Calculated properties

STHs (O-O peroxide defect, q = +2) in a-Ga-Zn-O (Ga/Zn = 2/1) (on atoms within a few Å of an O site at the top of the valence band, originally bonded to Zn at 1.86 Å, Zn at 1.87 Å, Zn at 1.90 Å) was studied in HSE06 (remark: a learned potential made the glass; not checked against measurements, and a related check on crystals missed; a single hole may be bound too weakly; one site in one model), where its correlation energy U equals -0.33 eV. initially bare (110)-oriented rutile TiO2 after a surface uptake of 7.8 × 10¹⁴ HBr/cm² (1.15 nm² cell) was studied in r²SCAN+rVV10 (remark: from a provisional projection; sensitive to the slab's thickness), where its pre-modification mean ICOHP of the back bonds to O that survive, at surface Ti that becomes bonded to 1 added Br equals -4.71 eV and its mean ICOHP per intact Ti–O back bond in the modified surface, surface Ti carrying 1 added Br equals -3.82 eV. Within transition-state theory on ωB97M-V//r²SCAN+rVV10, the reaction O-H* + Hf(NMe2)4 → O-Hf(NMe2)3* + HNMe2 (Hf(NMe2)4 = tetrakis(dimethylamido)hafnium) at a full inhibitor layer of butanethiol (bound by BuSH → C4H9S* + H*; 0.7 per nm²) on a-SiO2 in the dried state (surface concentration of free OH: 1.4/nm²) with Si sites that are strained and exposed (1.45 nm² cell, gas at 10 Pa) (remark: not checked against measurements; from a constrained structure, not a true saddle; one patch of a glass that a learned potential made; the slab has a lower form; with estimated vibrations) is found to have a common logarithm of the net per-site reaction rate in s⁻¹ at 150 °C, competition from other reactions ignored of -1.6, a common logarithm of the net per-site reaction rate in s⁻¹ at 250 °C, competition from other reactions ignored of 1.0 and a common logarithm of the net per-site reaction rate in s⁻¹ at 350 °C, competition from other reactions ignored of -0.1. Within rev-vdW-DF2 with HSE06 band edges, a Ga_Mo center in 3R-MoS2 in R3m, #160 (with the pure elements as reservoirs) (remark: not checked against measurements) is found to have a formation energy with the Fermi level at midgap of 4.47 eV and a stable charge state q at midgap EF of -1 e. Within ωB97M-V//ωB97X-D3(BJ), the gas-phase dissociative electron attachment e⁻ + SnCl2(thf) → SnCl2⁻ + THF (thf: tetrahydrofuran) (remark: not checked against measurements) is found to have a thermochemical onset at 0 K of -0.70 eV. Within HSE06, CaAu in Cmcm, #63 (r2SCAN structure, axes a < c < b) is found to have a Sharvin conductance per unit area through the (001) plane of 0.626 ×10¹⁵ S/m², a Sharvin conductance per unit area through the (100) plane of 0.373 ×10¹⁵ S/m², a Sharvin conductance per unit area through the (010) plane of 0.490 ×10¹⁵ S/m², a Sharvin conductance per unit area through the (110) plane of 0.401 ×10¹⁵ S/m², a Sharvin conductance per unit area through the (101) plane of 0.546 ×10¹⁵ S/m² and a Sharvin conductance per unit area through the (011) plane of 0.617 ×10¹⁵ S/m². RuCl2(CO)2* → RuCl2(CO)* + CO* on Ru/Si-terminated RuSi(110) with the CsCl structure was studied in r²SCAN+rVV10//rev-vdW-DF2 (remark: this method puts whole depositions too far uphill), where its reaction energy at infinite separation of the adsorbed species equals -0.06 eV. gas-phase SiCl2⁺ production via e⁻ + SiCl2(NiPr2) → SiCl2⁺ + NiPr2 + 2e⁻ was studied in B2GP-PLYP-D3(BJ)//ωB97X-D3(BJ) (remark: not checked against measurements), where its thermochemical onset at 0 K equals 11.77 eV. wurtzite GaN with Mg on 25% of the cation sites and Nb on 12.5% of the cation sites (stress-free, one quasi-random Ga30Mg12Nb6N48 cell, uniform polarization reversal through the layered hexagonal structure) was studied in r²SCAN+rVV10 (remark: this method missed its lab check; real films switch at far lower fields), where its forward intrinsic coercive field (maximum-slope estimate from the switching path) equals 22.0 MV/cm and its backward intrinsic coercive field (maximum-slope estimate from the switching path) equals 21.1 MV/cm. Within HSE06 ΔSCF on r²SCAN+rVV10 geometries, an O atom (in ClMoO2; bonded to Mo) of the adsorbed product of the step MoO2Cl2 → MoO2Cl* + Cl* on bare w-ZnO(10-10) (coverage 0.75 per nm²) (remark: its lab check passed, but had no case like this; the product may have lower forms; less sure, as electrons probably drifted into a level that the hole pulls down) is found to have an EB(O 1s) (adsorbate-free surface E_vac = 0, calibrated to one experimental line) of 536.68 eV and a XPS chemical shift of O 1s from the substrate component of 1.31 eV. planar-constrained hexagonal h-AlN with 27.1% of the cations replaced by Sc (clamped to the wurtzite phase's (0001) plane at +1% biaxial strain, one quasi-random Al35Sc13N48 cell) was studied in r²SCAN+rVV10, where its mean Bader charge on Al atoms equals 2.52 e, its mean Bader charge on Sc atoms equals 1.85 e and its mean Bader charge on N atoms equals -2.34 e. Within PBEsol ΔSCF on r²SCAN+rVV10 geometries, a surface Ni atom (bonded to 4 Si, and to C of the adsorbate; 0.3 Å above the adsorbate-free surface's top heavy atom) beside reacted Cr(CO)6 (split into C5CrO5 (on Ni and Si) and CO (on Ni)) on clean NiSi(010) surface (indexed in Pnma with b as the shortest axis) (coverage 0.89 per nm²) (remark: its lab check passed, but had no case like this; the thin slab distorts; the surface is metastable, as it has a lower form; its calibration, in a metal, may not carry over; other products may be lower) is found to have a Ni 2p3/2 BE (vs. EF, one-point calibration to experiment) of 853.30 eV.